{"formula": "Ni2PdO4", "sg": "Fd-3m", "case": "double counting: fixed, kelvin: 600", "xc": "PBEsol+DMFT at 600 K with a fixed double counting, paramagnetic", "PM-state E_gap (DMFT) [eV]": 0.0, "effective mass enhancement from dynamical mean-field theory": 1.9, "linear specific-heat coefficient γ (DMFT, per f.u.) [mJ/(mol K²)]": 13.6, "maximum single-axis long-lived local moment of the paramagnetic phase from DMFT [Bohr magnetons]": 0.5, "largest equal-time local moment ⟨m_z²⟩^(1/2) from dynamical mean-field theory (DMFT) [Bohr magnetons]": 1.42}
{"formula": "TiVO4", "sg": "I-4m2", "case": "double counting: following, kelvin: 600", "xc": "PBEsol+DMFT at 600 K, paramagnetic", "PM-state E_gap (DMFT) [eV]": 0.0, "maximum single-axis long-lived local moment of the paramagnetic phase from DMFT [Bohr magnetons]": 0.9, "largest equal-time local moment ⟨m_z²⟩^(1/2) from dynamical mean-field theory (DMFT) [Bohr magnetons]": 1.54}